We ran r²SCAN on Rb3TlOs2O8 [P-3m1] and found that its absolute value of the spin moment μ_S at the Os site (SOC included) is 0.64 Bohr magnetons and its absolute value of the spin moment μ_S at the O site (SOC included) is 0.16 Bohr magnetons.

When RbMgPuCl6 [P-31c] is calculated with r²SCAN+U, the absolute value of the spin moment μ_S at the Pu site (SOC included) is 4.56 Bohr magnetons and the total m_s (with SOC) is 4.86 μB per formula unit.

We ran r²SCAN+rVV10 on Tl3ScNp2Te6 [C2/m] and found that its absolute value of the spin moment μ_S at the Np site (SOC included) is 3.68 Bohr magnetons.

When Hf3Fe2Si3 [Cmcm] is calculated with r²SCAN, the absolute value of the spin moment μ_S at the Fe site (SOC included) is 1.85 Bohr magnetons.

When Hf3FeAl3Ge2 [P-62m] is calculated with r²SCAN, the absolute value of the spin moment μ_S at the Fe site (SOC included) is 0.88 Bohr magnetons.

When YbOSe [P4/nmm] is calculated with r²SCAN, the absolute value of the spin moment μ_S at the Yb site (SOC included) is 0.56 Bohr magnetons and the total m_s (with SOC) is 0.59 μB per formula unit.

When Pd9CuAu2 [P4/mmm] is calculated with r²SCAN, the absolute value of the spin moment μ_S at the Pd site (SOC included) is 0.13 Bohr magnetons and the total m_s (with SOC) is 1.18 μB per formula unit.

We ran r²SCAN+rVV10 on Tl2HgPuSe4 [P2/m] and found that its absolute value of the spin moment μ_S at the Pu site (SOC included) is 4.12 Bohr magnetons.